Computed values

| Crystal | Symmetry | Theory | Result |
|---|---|---|---|
| monoclinic YAlSe₃ | Pm | r2SCAN+rVV10 | hole mass (along b) 0.73 m_e; hole mass (at 20° from [10−1]) 0.82 m_e; hole mass (along [101]) 2.0 m_e |
| tetragonal Sc₂MgMnC | P4/mmm | r²SCAN | colour CIELAB (L*) 75; colour CIELAB (a*) 2; colour CIELAB (b*) 4; colour CIELAB (C*) 4 |
| beta'-Mo₉O₂₆ | - | r2SCAN+U | elastic constant (C11) 257 GPa; elastic constant (C12) 61.6 GPa; elastic constant (C13) 102 GPa; elastic constant (C22) 99.6 GPa; elastic constant (C23) 52.4 GPa; elastic constant (C33) 206 GPa |
| cubic La₃Mn₄Si₄ | I4̄3m | r²SCAN | largest spin moment within a sphere 3.35 μB; best other order less best altermagnet -42 meV per magnetic atom |